- MgInVS4 (space group Imma): DFT-r2SCAN splitting between the top valence band and the next same-spin band 0.00 eV
- CsMgGaF6 (space group Imma, No. 74): r2SCAN shifted to the HSE06 gap threshold energy for direct absorption of 1 per micrometer 8.49 eV, calculated blueshift of the absorption onset from the bandgap 0.31 eV, threshold energy for direct absorption of 10 per micrometer 9.45 eV, absorption coefficient at 589 nm from direct transitions 0.00 per μm, ideal PCE at 0.5 μm absorber thickness (direct transitions only) 0.0 %